{"compound": "1T-NbSe2 (0001)", "system": "outermost layer Se, subsurface Nb", "method": "r2SCAN+rVV10", "cleavage energy Ecl [meV/Å²]": 26.7, "mean in-plane tensile surface stress [N/m]": 0.0}
{"compound": "V2O5 (100)", "space_group": "Pnma", "system": "outermost layer O, subsurface VO2", "method": "r2SCAN+rVV10", "cleavage energy Ecl [meV/Å²]": 24.7, "mean in-plane tensile surface stress [N/m]": 0.0}
{"compound": "Bi2OS2", "space_group": "C2/m", "system": "(100) surface, ending in S over Bi", "method": "r2SCAN+rVV10", "cleavage energy Ecl [meV/Å²]": 30.7, "mean in-plane tensile surface stress [N/m]": -0.1}
{"compound": "NiRe2O8 (001)", "space_group": "C2/m", "system": "outermost layer O, subsurface Re", "method": "r2SCAN+U+rVV10", "cleavage energy Ecl [meV/Å²]": 29.3, "mean in-plane tensile surface stress [N/m]": 0.2}
{"compound": "WMoSe4", "space_group": "P-3m1", "system": "(0001) surface, ending in Se over Mo, Se, Se and W", "method": "r2SCAN+rVV10", "cleavage energy Ecl [meV/Å²]": 24.8, "mean in-plane tensile surface stress [N/m]": 0.0}
{"compound": "skippenite (Bi2TeSe2)", "system": "(0001) slab, outermost layer Se, subsurface Bi", "method": "r2SCAN+rVV10", "cleavage energy Ecl [meV/Å²]": 19.3, "mean in-plane tensile surface stress [N/m]": 0.2}
{"compound": "CrTe3 (100)", "space_group": "P21/c", "system": "outermost layer Te, subsurface 2 Te", "method": "r2SCAN+rVV10", "cleavage energy Ecl [meV/Å²]": 21.2, "mean in-plane tensile surface stress [N/m]": 0.1}
{"compound": "2H-WSe2", "space_group": "P63/mmc", "system": "(0001) surface, ending in Se over W", "method": "r2SCAN+rVV10", "cleavage energy Ecl [meV/Å²]": 24.2, "mean in-plane tensile surface stress [N/m]": 0.0}
{"compound": "WS2 (0001)", "space_group": "P-6m2", "system": "outermost layer S, subsurface W", "method": "r2SCAN+rVV10", "cleavage energy Ecl [meV/Å²]": 15.5, "mean in-plane tensile surface stress [N/m]": 0.0}
{"compound": "InSe2 (001)", "space_group": "C2/m", "system": "outermost layer Se, subsurface In", "method": "r2SCAN+rVV10", "cleavage energy Ecl [meV/Å²]": 18.3, "mean in-plane tensile surface stress [N/m]": 0.2}
{"compound": "PrTe2Se (010)", "space_group": "Cmcm", "system": "outermost layer 2 Te, subsurface Pr", "method": "r2SCAN+rVV10", "cleavage energy Ecl [meV/Å²]": 23.6, "mean in-plane tensile surface stress [N/m]": 0.0}
{"compound": "Sn3IrS8 (0001)", "space_group": "R-3m", "system": "outermost layer S, subsurface 3 S", "method": "r2SCAN+rVV10", "cleavage energy Ecl [meV/Å²]": 20.7, "mean in-plane tensile surface stress [N/m]": 0.3}